[r2SCAN+rVV10] low-cristobalite SiO2(101) carrying 4.9 single (Q³) SiOH groups per 100 Å², reaction Zn-O-H* + TiCl4 → Zn-O-TiCl3* + HCl (next cycle's ligand exchange; following O-H* + ZnMe2 → O-ZnMe* + CH4 and then O-ZnMe* + H2O → O-Zn(OH)* + CH4; the grafted Zn is bonded to one O and one OH of the surface), calculated in a cell of 1.63 square nanometers (remark: other bonds change too): zero-point correction to the activation barrier (from the start of the path) = -0.05 eV, ZPE contribution to the barrier height measured from the separated reactants = -0.04 eV, ZPE(separated products) − ZPE(separated reactants) = -0.12 eV